Q: What does TPSS give for a neutral missing selenium atom (site 2 of 6) in a sheet of Bi3SbSe6 (cell size N_atoms = 20) (remark: doubtful)?
A: The ionisation energy is 5.1 eV.

Q: What does HSEsol give for an isolated sheet of SnSb2Te4 (R-3m) (1 layer thick)?
A: The ionisation energy is 5.1 eV.

Q: What does GGA-PBEsol give for diamond-cubic Ge (110) (Fd-3m) (hydrogen-terminated film, 8.0 Å thick)?
A: The ionisation energy is 4.4 eV.

Q: What does GGA-PBE give for CdZnSeTe (11-20) (R3m) (film thickness 8.8 Å)?
A: The ionisation energy is 5.5 eV.

Q: What does GGA-PBE give for In3P2As (100) (I-4m2) (film thickness 4.3 Å)?
A: The ionisation energy is 5.2 eV.

Task: estimate the HSE06@PBE result for a sheet of InGaS2 (P63mc) (3 layers) (remark: doubtful).
Answer: ionisation energy 6.8 eV

Task: estimate the RPBE result for ordered Cd0.5Hg0.5S (11-20) (P3m1) (film thickness 8.4 Å).
Answer: ionisation energy 5.9 eV

Task: estimate the r²SCAN result for an isolated sheet of tetradymite-type Bi2SeTe2 (1 layer thick).
Answer: ionisation energy 5.6 eV